First-principles data

Within RPBE//rev-vdW-DF2, the splitting of surface-bound Mo(NH$_3$)F$_4$ into surface-bound Mo(NH$_3$)F$_3$ and one fluorine adatom on the (001) face of beta-Mo$_2$N terminated by molybdenum and nitrogen is found to have an activation barrier from the adsorbed reactant of 1.05 eV. neodymium-doped Hf$_{0.5}$Zr$_{0.5}$O$_2$, monoclinic P21/c polymorph, 12.5% cation-site substitution, 3.12% of O sites vacant as compensation (0 GPa, Hf$_{14}$Zr$_{14}$Nd$_4$O$_{62}$ quasirandom supercell, single configuration) was studied in LDA (remark: not checked against measurements), where its energy relative to the polar Pca21 phase equals -8.5 meV per formula unit. interstitial hydrogen near the interface between amorphous HfO$_2$ and the underlying amorphous InGaZn$_4$O$_7$ (on the a-HfO$_2$ side, 1.8 Å from interface 1, bonds: 1 O at charge +1, 1 Ga and 1 Zn at charge -1) was studied in r2SCAN (remark: one site in one model; shallow levels aren't counted), where its stable charge across the gap of amorphous InGaZn4O7 equals 1 e. Within harmonic transition-state theory on rev-vdW-DF2, the elementary step CH$_3$C(C)CCH$_2$* + * → CH$_3$C(C)CCH* + H* on Ru(0001) (remark: this method missed its lab check on barriers) is found to have a log10 of the forward rate constant in s⁻¹ (200 °C) of 10.3, a log10 of the forward rate constant in s⁻¹ (300 °C) of 10.9, a log10 of the forward rate constant in s⁻¹ (400 °C) of 11.2 and a log10 of the backward rate constant in s⁻¹ (300 °C, per site at unit coverages) of 6.9. Within PBEsol, a Zr atom occupying a Ta lattice site ($\mathrm{Zr_{Ta}}$) in theta-tantalum nitride (P$\bar{6}$m2) (remark: not checked against measurements) is found to have a relaxation volume of 2.8 Å³, a slope of the formation energy with tensile biaxial strain in the (001) plane of -113 meV/% and a slope of the formation energy with tensile strain under uniaxial stress along [100] of -40 meV/%. Within optB88-vdW//rev-vdW-DF2, the reaction RhO(chd)* → RhO* + chd* on Rh(211) (chd: 1,3-cyclohexadiene) (remark: this method puts whole depositions too far uphill) is found to have a reaction energy (each species adsorbed separately) of -0.58 eV. Within r2SCAN with semicore states, an O atom (bonded to 2 In and 1 Ga at 1.90 to 2.18 Å) in InGaZnO$_4$ (amorphous, low density, 5.53 g/cm³) (melt-quench model no. 6, without defects) (remark: such values missed their lab check; a learned potential made the glass) is found to have a quadrupole coupling C_Q of ¹⁷O of 5.63 MHz. CsCl-type osmium monosilicide (after r2SCAN structural relaxation) was studied in HSE06 + Boltzmann transport with a constant relaxation time (remark: the same calculation in r2SCAN missed its lab check on Hall coefficients for a constant mean free path; the mean Hall coefficient's sign depends on the scattering that is assumed), where its ordinary weak-field Hall coefficient at 295 K (negative if electron-like) equals 0.919 ×10⁻¹⁰ m³/C.